Li5NbO5 (space group C2/m) by HSE06 -> κ<sub>L</sub> along a at 300 K (HSE06, BTE) 2.30 W m-1 K-1, b-axis lattice thermal conductivity at 300 K (HSE06, phonon BTE) 5.41 W m-1 K-1, c-axis lattice thermal conductivity at 300 K from the Boltzmann transport equation with HSE06 2.50 W m-1 K-1, Λ<sub>50</sub> at 300 K (phonon BTE, HSE06) 5.7 nm, κ<sub>L</sub>,avg (300 K, isotopically pure, BTE, HSE06) 3.43 W m-1 K-1, four-phonon scattering fraction for heat-carrying phonons at 300 K (BTE, HSE06) 19.7 %
SrAlO(BO3) (space group Cccm) by HSE06 -> κ<sub>L</sub> along a at 300 K (HSE06, BTE) 1.65 W m-1 K-1, b-axis lattice thermal conductivity at 300 K (HSE06, phonon BTE) 1.04 W m-1 K-1, c-axis lattice thermal conductivity at 300 K from the Boltzmann transport equation with HSE06 3.03 W m-1 K-1, Λ<sub>50</sub> at 300 K (phonon BTE, HSE06) 3.3 nm, κ<sub>L</sub>,avg (300 K, isotopically pure, BTE, HSE06) 1.93 W m-1 K-1, four-phonon scattering fraction for heat-carrying phonons at 300 K (BTE, HSE06) 28.9 %
palladous sulfate (PdSO<sub>4</sub>) (space group C2/c) by HSE06 -> κ<sub>L</sub> along a at 300 K (HSE06, BTE) 9.78 W m-1 K-1, b-axis lattice thermal conductivity at 300 K (HSE06, phonon BTE) 4.60 W m-1 K-1, c-axis lattice thermal conductivity at 300 K from the Boltzmann transport equation with HSE06 8.56 W m-1 K-1, Λ<sub>50</sub> at 300 K (phonon BTE, HSE06) 53.9 nm, κ<sub>L</sub>,avg (300 K, isotopically pure, BTE, HSE06) 7.59 W m-1 K-1, four-phonon scattering fraction for heat-carrying phonons at 300 K (BTE, HSE06) 29.5 %
CaSb<sub>4</sub>O<sub>9</sub> (space group P2/c) by HSE06 -> κ<sub>L</sub> along a at 300 K (HSE06, BTE) 1.92 W m-1 K-1, b-axis lattice thermal conductivity at 300 K (HSE06, phonon BTE) 1.58 W m-1 K-1, c-axis lattice thermal conductivity at 300 K from the Boltzmann transport equation with HSE06 2.90 W m-1 K-1, Λ<sub>50</sub> at 300 K (phonon BTE, HSE06) 22.6 nm, κ<sub>L</sub>,avg (300 K, isotopically pure, BTE, HSE06) 2.14 W m-1 K-1, four-phonon scattering fraction for heat-carrying phonons at 300 K (BTE, HSE06) 11.1 %
NaNdMo2O8 (space group I-4) by HSE06 -> κ<sub>L</sub> along a at 300 K (HSE06, BTE) 2.39 W m-1 K-1, b-axis lattice thermal conductivity at 300 K (HSE06, phonon BTE) 2.39 W m-1 K-1, c-axis lattice thermal conductivity at 300 K from the Boltzmann transport equation with HSE06 1.91 W m-1 K-1, Λ<sub>50</sub> at 300 K (phonon BTE, HSE06) 11.8 nm, κ<sub>L</sub>,avg (300 K, isotopically pure, BTE, HSE06) 2.25 W m-1 K-1, four-phonon scattering fraction for heat-carrying phonons at 300 K (BTE, HSE06) 8.5 %
TiMg<sub>4</sub>N<sub>4</sub> (space group P-1) by HSE06 -> κ<sub>L</sub> along a at 300 K (HSE06, BTE) 12.52 W m-1 K-1, b-axis lattice thermal conductivity at 300 K (HSE06, phonon BTE) 12.85 W m-1 K-1, c-axis lattice thermal conductivity at 300 K from the Boltzmann transport equation with HSE06 12.41 W m-1 K-1, Λ<sub>50</sub> at 300 K (phonon BTE, HSE06) 48.0 nm, κ<sub>L</sub>,avg (300 K, isotopically pure, BTE, HSE06) 13.16 W m-1 K-1, four-phonon scattering fraction for heat-carrying phonons at 300 K (BTE, HSE06) 3.9 %
alpha-NaFeO2-type HfSrN<sub>2</sub> by HSE06 -> κ<sub>L</sub> along a at 300 K (HSE06, BTE) 8.73 W m-1 K-1, b-axis lattice thermal conductivity at 300 K (HSE06, phonon BTE) 8.73 W m-1 K-1, c-axis lattice thermal conductivity at 300 K from the Boltzmann transport equation with HSE06 6.22 W m-1 K-1, Λ<sub>50</sub> at 300 K (phonon BTE, HSE06) 11.3 nm, κ<sub>L</sub>,avg (300 K, isotopically pure, BTE, HSE06) 7.93 W m-1 K-1, four-phonon scattering fraction for heat-carrying phonons at 300 K (BTE, HSE06) 13.0 %
spinel ZnIn2O4 (space group Fd-3m) by HSE06 -> κ<sub>L</sub> along a at 300 K (HSE06, BTE) 17.09 W m-1 K-1, b-axis lattice thermal conductivity at 300 K (HSE06, phonon BTE) 17.09 W m-1 K-1, c-axis lattice thermal conductivity at 300 K from the Boltzmann transport equation with HSE06 17.09 W m-1 K-1, Λ<sub>50</sub> at 300 K (phonon BTE, HSE06) 111.6 nm, κ<sub>L</sub>,avg (300 K, isotopically pure, BTE, HSE06) 17.26 W m-1 K-1, four-phonon scattering fraction for heat-carrying phonons at 300 K (BTE, HSE06) 5.0 %